Simulation summary

formula; space group; functional; result
C13H10ClN3OS; P-1; r²SCAN+rVV10; "S quadrupolar coupling magnitude 33.6 MHz; highest pure quadrupole resonance frequency of sulfur 19.0 MHz; Cl-site Vzz 35.0 ×10²¹ V/m²; asymmetry parameter of the electric field gradient at Cl 0.10; Cl quadrupolar coupling magnitude 69.2 MHz; highest pure quadrupole resonance frequency of chlorine 34.7 MHz"
LuBiO4; P2/c, no. 13; r2SCAN; "Bi quadrupolar coupling magnitude 226 MHz; highest pure quadrupole resonance frequency of bismuth 37.7 MHz"
La3RhCu2In3; P-62m, no. 189; r2SCAN; "In quadrupolar coupling magnitude 90.4 MHz; highest pure quadrupole resonance frequency of indium 14.5 MHz"
SrCuF4; Cmc21, no. 36; r²SCAN+U; "Cu quadrupolar coupling magnitude 124 MHz; highest pure quadrupole resonance frequency of copper 69.9 MHz"
Rb2BaMo2O8; R-3m, no. 166; r2SCAN; "Ba quadrupolar coupling magnitude 114 MHz; highest pure quadrupole resonance frequency of barium 57.2 MHz; Mo-site Vzz 2.45 ×10²¹ V/m²; asymmetry parameter of the electric field gradient at Mo 0.00; Mo quadrupolar coupling magnitude 1.30 MHz; highest pure quadrupole resonance frequency of molybdenum 0.390 MHz"
Ag2GeSbSe4; Pmn21, no. 31; r²SCAN+rVV10; "Sb quadrupolar coupling magnitude 41.8 MHz; highest pure quadrupole resonance frequency of antimony 11.2 MHz"
Mn2Pd3Zn; P2/m, no. 10; r2SCAN; "Zn quadrupolar coupling magnitude 4.97 MHz; highest pure quadrupole resonance frequency of zinc 1.33 MHz"
BaSr2In9; R-3m; r2SCAN; "Sr quadrupolar coupling magnitude 5.75 MHz; highest pure quadrupole resonance frequency of strontium 0.958 MHz"
MgPd14In; P4/mmm; r2SCAN; "In quadrupolar coupling magnitude 9.53 MHz; highest pure quadrupole resonance frequency of indium 1.59 MHz"
TaNb6Sb; Amm2, no. 38; r2SCAN; "Sb quadrupolar coupling magnitude 89.0 MHz; highest pure quadrupole resonance frequency of antimony 26.3 MHz"
BaPt3Ga2; P6/mmm; r2SCAN; "Ga quadrupolar coupling magnitude 28.3 MHz; highest pure quadrupole resonance frequency of gallium 14.1 MHz"
Y4Ni2AlGe4; C2/m; r2SCAN; "Al quadrupolar coupling magnitude 5.58 MHz; highest pure quadrupole resonance frequency of aluminum 1.57 MHz"
YRh2Zn2; P4/mbm; r2SCAN; "Zn quadrupolar coupling magnitude 10.6 MHz; highest pure quadrupole resonance frequency of zinc 3.16 MHz"
Ba2BiF8; Imm2; r2SCAN; "Bi quadrupolar coupling magnitude 155 MHz; highest pure quadrupole resonance frequency of bismuth 24.9 MHz"
disodium tetrachloropalladate; P4/ncc, no. 130; r2SCAN; "Cl quadrupolar coupling magnitude 33.8 MHz; highest pure quadrupole resonance frequency of chlorine 16.9 MHz"
LiInSnCl6; P-31c; r²SCAN+rVV10; "In quadrupolar coupling magnitude 9.40 MHz; highest pure quadrupole resonance frequency of indium 1.57 MHz; Sn-site Vzz -0.55 ×10²¹ V/m²; asymmetry parameter of the electric field gradient at Sn 0.00; Cl-site Vzz 11.9 ×10²¹ V/m²; asymmetry parameter of the electric field gradient at Cl 0.66"
Ti3Co2Ga; P4/mmm, no. 123; r2SCAN; "Ga quadrupolar coupling magnitude 13.5 MHz; highest pure quadrupole resonance frequency of gallium 6.76 MHz"
Co2SbAs; Pmma, no. 51; r2SCAN; "As quadrupolar coupling magnitude 43.1 MHz; highest pure quadrupole resonance frequency of arsenic 21.5 MHz"
Y5Mg2Ni2; Cmce, no. 64; r2SCAN; "Ni quadrupolar coupling magnitude 8.86 MHz; highest pure quadrupole resonance frequency of nickel 4.53 MHz"
Ba2PdCu3Ge4; P-4m2, no. 115; r2SCAN; "Pd quadrupolar coupling magnitude 86.7 MHz; highest pure quadrupole resonance frequency of palladium 26.0 MHz"
C10H16N2S2; C2/c, no. 15; r²SCAN+rVV10; "S quadrupolar coupling magnitude 31.0 MHz; highest pure quadrupole resonance frequency of sulfur 17.7 MHz"
Mg3PdIn3; P63/mmc, no. 194; r2SCAN; "In quadrupolar coupling magnitude 46.2 MHz; highest pure quadrupole resonance frequency of indium 7.48 MHz"
Li2SrSnS4; I-42m, no. 121; r2SCAN; "Sr quadrupolar coupling magnitude 2.13 MHz; highest pure quadrupole resonance frequency of strontium 0.355 MHz; Sn-site Vzz 0.54 ×10²¹ V/m²; asymmetry parameter of the electric field gradient at Sn 0.00; S-site Vzz 13.0 ×10²¹ V/m²; asymmetry parameter of the electric field gradient at S 0.12"
KTlCaBr6; P-31c, no. 163; r²SCAN+rVV10; "Br quadrupolar coupling magnitude 197 MHz; highest pure quadrupole resonance frequency of bromine 101 MHz"